[harmonic transition-state theory on RPBE//rev-vdW-DF2] O2(ads) → 2 O(ads) on Ru(0001) covered with 5.9 CO nm⁻², surface cell area 1.02 nm² (remark: any barrier to entering the layer is left out; no saddle, as the path falls straight to the products): log10 of the reaction probability per collision from the gas (300 °C, if the layer doesn't block it) = 0.0
[harmonic transition-state theory on optB88-vdW//rev-vdW-DF2] conversion of surface-bound HCHO to surface-bound HCO and one H adatom on Ir(111) with acac preadsorbed at an areal density of 3.1 nm⁻², 1.61 nm² cell, acac: acetylacetonate (remark: the same calculation in rev-vdW-DF2 missed its lab check on clean surfaces' barriers; the layer has a lower arrangement that the search missed; the layer rearranges into a higher form than its reference, and a lower one may exist; the search may have missed a lower arrangement of the layer; any barrier to entering the layer is left out; the saddle is mainly another motion than the bond's breaking): log10 of the reaction probability per collision from the gas (300 °C, if the layer doesn't block it) = -0.1
[harmonic transition-state theory on optB88-vdW//rev-vdW-DF2] the reaction SiH(CH3)3* → Si(CH3)3* + H* on Mo(110) precovered with 7.1 CH3 per nm², 1.12 nm² cell (remark: the same calculation in rev-vdW-DF2 missed its lab check on clean surfaces' barriers; any barrier to entering the layer is left out; may be too fast, as any rise to the separated fragments isn't counted): log10 of the reaction probability per collision from the gas (300 °C, if the layer doesn't block it) = -6.3
[harmonic transition-state theory on optB88-vdW//rev-vdW-DF2] surface reaction SiH4_ad → SiH3_ad + H_ad on Si-terminated TaSi2(10-12) in the presence of 6.5 coadsorbed I per nm², surface cell area 1.53 nm² (remark: the same calculation in rev-vdW-DF2 missed its lab check on clean surfaces' barriers; the barrier may be far too high, as the path may not begin at the reactant's lowest pose; the surface itself rearranges; the layer rearranges into a higher form than its reference, and a lower one may exist; the search may have missed a lower arrangement of the layer; getting through the layer probably has a higher barrier): log10 of the reaction probability per collision from the gas (300 °C, if the layer doesn't block it) = -11.8